First-principles data

Within GGA-PBEsol, the band of the O-H stretch of hydrogen-bonded OH bonded to Si (one mode per cell) at the reacting site after the step O-HfCl3* + MeNH2 → O-HfCl2(NHMe)* + HCl (earlier: HfCl4 binds at O-H and loses Cl as HCl) on α-cristobalite SiO2(101) surface with 4.9 single silanol groups per nm² (slab model with a cell area of 1.6 nm²) (remark: not checked against measurements; another conformer than in r2SCAN+rVV10; the product may have lower forms; rough, from few k-points) is found to have an infrared intensity per cell, sum of the two in-plane polarizations of 2200 km/mol.